Calculated properties

## Fe$_{2}$CS [Pmc2$_{1}$, no. 26]
DFT-PBE results
remark: doubtful: it includes the strain energy of another functional's geometry
E$_{f}$: 0.11 eV per atom

## Ba4Sb3 [I-43d], on the lattice of Ba4Bi3
r2SCAN+rVV10 results
remark: doubtful
electronic density of states near the Fermi level (within about 0.4 eV): 0.658 states/eV per atom

## ordered W$_{0.5}$Mo$_{0.5}$ [Cmmm, no. 65]
DFT (LDA) results
electronic density of states near the Fermi level (within about 0.2 eV): 0.551 states/eV per atom
Fermi-surface average of v$_{F}$: 7.582 10⁵ m/s

## tetragonal TiPbO$_{3}$ [P4mm, no. 99]
GW (G0W0 from PBE) results
calculated band-gap energy: 3.48 eV